DFT results

Formula & Space group & Case & Theory & Remark & Result \\
\hline
C10H8BrSb3O2 & P21/m & - & HSE06+D3(BJ) & doubtful & electron effective mass 1.17 m0 \\
LuAgS2 & I41md & at 1.5 GPa & BLYP+D3 & doubtful & electron effective mass 0.27 m0 \\
Al6N5Sb & R3 & - & r2SCAN & - & mean atomic volume 12.6 Å^3/atom \\
CuBSSe & #9 & - & vdW-DF3-opt1 & - & calculated E_gap 1.38 eV \\
BeAg₂GeSe₄ & #40 & - & r2SCAN & - & heat of formation -0.29 eV per atom \\
SrCa4MgSe6 & C2/m & - & r2SCAN & - & hole effective mass (harmonic mean over directions) 0.435 m0; median photon energy of the optical transitions 6.249 eV \\
MgZr₄N₅ & #71 & - & PET-MAD-S 1.6 (machine-learned potential) & - & isotropic shear modulus μ (Hill approximation) 146.3 GPa; E_VRH 358.0 GPa; VRH Poisson's ratio 0.223; aggregate compressional wave velocity V_P 7.973 km/s; transverse acoustic velocity v_T in polycrystalline form 4.759 km/s; θ_D from the mean sound velocity 688.8 K \\
Sc₃RuIr₂Al₃ & #189 & - & MACE-MPA-0 (machine-learned potential) & - & mean atomic volume 16.6 Å^3/atom \\
IrCu₃Al₄ & #65 & - & PBEsol & - & calculated E_gap 0.00 eV \\
Na₂MnSnS₄ & #82 & at the lattice parameters of Na₂MnSnSe₄ & r2SCAN & - & magnetization M 0.00 μB per atom \\
LaNiCuSi₂ & #129 & +1.5% isotropic strain within the (001) plane & SevenNet-0 (machine-learned potential) & - & strain-induced change in total energy 2.859 meV atom⁻¹; mean in-plane stress σ_∥ (positive = tensile) 1.815 GPa \\
monoclinic aluminium niobate & - & [010] axis strained uniaxially by -1.6% & PBEsol & - & mean atomic volume 11.7 Å^3/atom \\
Pt₇Cu & #225 & [111] axis strained uniaxially by +1% & LDA & - & DOS near E_F (about ±0.2 eV) 1.228 states/eV per atom \\
ordered Cs₀.₅K₂.₅Sb & #156 & - & LDA & - & B_0 17 GPa \\
Hf3ZrO8 & I-42m & +2% biaxial strain in the (001) plane & PBEsol & - & mean clamped-ion dielectric constant 5.309; isotropically averaged refractive index n(λ → ∞) 2.304; extraordinary minus ordinary refractive index -0.162 \\
ordered In₀.₁₂₅Ga₀.₃₇₅Al₀.₅N & #156 & at 12 GPa & r2SCAN & - & calculated E_gap 1.87 eV \\
Nb₃B₄ & #71 & -1% isotropic strain within the (100) plane & r2SCAN & - & longest B–X distance (X = first-shell neighbor) 1.847 Å; lattice strain perpendicular to the (100) planes 0.519 % \\
PbAg₂GeO₄ & #23 & - & PBEsol & - & hole effective mass (harmonic mean over directions) 0.853 m0 \\
Ba2ZrGeO6 & P4/mmm & - & PBEsol & - & heat of formation -2.88 eV per atom \\
BaHgAsF & #129 & at 3 GPa & PBEsol & - & mean atomic volume 21.5 Å^3/atom \\
germanium carbide & #160 & at the lattice parameters of SiC & WC & - & calculated direct band gap 3.588 eV \\
ordered In₀.₅Al₀.₅S & #12 & - & rev-vdW-DF2 & - & DOS near E_F (about ±0.2 eV) 0.074 states/eV per atom; energy relative to the I4/mcm phase 59.98 meV atom⁻¹ \\
Nb2Se3 & P21/m & +3.6% biaxial strain in the (100) plane, other dimensions held & PBEsol & - & DOS near E_F (about ±0.2 eV) 0.560 states/eV per atom; strain-induced change in total energy 27.87 meV atom⁻¹; mean in-plane stress σ_∥ (positive = tensile) 5.994 GPa \\
Ti3Ga5 & Pmmm & - & PBEsol & - & heat of formation -0.49 eV per atom \\
Fe₃GaCd₂ & #123 & - & r2SCAN & - & heat of formation 0.20 eV per atom \\
Lu₄AsSb₂Bi & #10 & - & MACE-MPA-0 (machine-learned potential) & - & B_0 65 GPa \\
Nb₁₁V & #65 & - & PBEsol & - & wavenumber of the lowest-lying optical phonon at the Brillouin zone centre (negative if imaginary) 105.9 cm-1 \\
BaAg₂MnS₄ & #23 & - & r2SCAN & - & magnetization M 0.40 μB per atom \\
MgBe3Se4 & P-43m & -3% biaxial strain in the (001) plane & TASK & - & electron effective mass 0.40 m0 \\
ordered LaMg₃Si₀.₅Ge₀.₅ & #38 & - & PET-OMat-S (machine-learned potential) & - & mean atomic volume 24.5 Å^3/atom \\
TaAg3 & I4/mmm & on the lattice of TaPd3 & HSE06 & - & calculated E_gap 0.00 eV \\
PbSnMgSe₃ & #44 & - & SevenNet-0 (machine-learned potential) & - & heat of formation -0.72 eV per atom \\